First-principles data

Crystal & Space group & System & Theory & Remark & Energy of substitution [eV] \\
\hline
Ti4As3 & #220 & Ga on the As site, 1 in 12 & TPSS & doubtful: it includes the strain energy of another functional's geometry & 1.0 \\
ordered Cs0.5K0.5PbBi & #8 & Sn on the Bi site, 1 in 12 & r2SCAN+rVV10 & doubtful: it includes the strain energy of another functional's geometry & 0.4 \\
ZnAs2 & P21/c & Mn substituting for Zn (site 1 of 2), 1 in 8 & GGA-PBEsol & - & 1.1 \\
ordered Ge0.75Si0.25 & #51 & As on the Ge site (site 1 of 3), 1 in 24 & GGA-PBEsol & - & 0.5 \\
KScS2 & R-3m & Cl substituting for S, 1 in 14 & r²SCAN & - & 0.3 \\
Al2ScCNO & #166 & Ti on the Sc site (next to 6 C), 1 in 6 & PET-OMat-S (machine-learned potential) & - & 0.3 \\
Cd2SrAs2 & #164 & In on the Cd site, 1 in 12 & GGA-PBEsol & doubtful & 0.5 \\
MoTi2C3 & #62 & Hf on the Ti site (site 1 of 2), 1 in 16 & HSE & - & 0.4 \\
Au2Ti & #139 & Ag on the Au site, 1 in 18 & GGA-PBEsol & - & 0.6 \\
GeBi2Te4 & R-3m & Mg substituting for Bi, 1 in 8 & PET-OMAD-S (machine-learned potential) & doubtful: it includes the strain energy of another functional's geometry & -1.0 \\
rocksalt gallium(III) nitride & #225 & W on the Ga site, 1 in 16 & TM & doubtful: it includes the strain energy of another functional's geometry & 2.4 \\
Zr2PbBaO6 & #8 & S on the O site (site 4 of 4), 1 in 18 & vdW-DF-cx & doubtful: it includes the strain energy of another functional's geometry & 3.7 \\
Sc4Y3N7 & #166 & Zr on the Y site (site 1 of 2), 1 in 9 & GGA-PBEsol & doubtful: it relaxed to a cell whose proportions differ from the given one's by over 8% & -1.0 \\
ZrOsAs & P31m & P substituting for As (next to 6 Os and 3 Zr), 1 in 9 & GGA-PBEsol & - & -1.1 \\
TlSe-type In0.5Ga0.5Te & - & Pb on the In site, 1 in 8 & optB86b-vdW & doubtful: it includes the strain energy of another functional's geometry & 0.2 \\
Mo3Ge4Si2 & #12 & As on the Ge site (next to 3 Ge, 5 Mo and 2 Si), 1 in 12 & r2SCAN+SOC & doubtful: it includes the strain energy of another functional's geometry & 0.2 \\
α-yttrium sulfide fluoride & - & As on the S site, 1 in 8 & r²SCAN & - & 3.4 \\
Co2Sr2O5 & #8 & Rh on the Co site (site 1 of 2), 1 in 8 & vdW-DF2 & doubtful: it includes the strain energy of another functional's geometry & 0.9 \\
Zn2CdS3 & #44 & In on the Cd site, 1 in 5 & GGA-PBEsol & - & 1.2 \\
NiZr4C3 & #194 & P on the C site (site 1 of 2), 1 in 18 & PET-MAD-S 1.6 (machine-learned potential) & - & -0.1 \\
La4GaSn3 & Pmm2 & Si substituting for Ga, 1 in 4 & r²SCAN & - & 0.0 \\
strontium tungstate & #15 & K on the Sr site, 1 in 4 & GGA-PBEsol & doubtful: it relaxed to a cell whose proportions differ from the given one's by over 8% & 5.5 \\
CaTi2O4-type magnesium aluminum oxide & - & Au on the Mg site, 1 in 10 & GGA-PBEsol & - & 8.0 \\
phi-In2Ag & - & Co on the Ag site, 1 in 8 & AM05 & doubtful: it includes the strain energy of another functional's geometry & 0.6 \\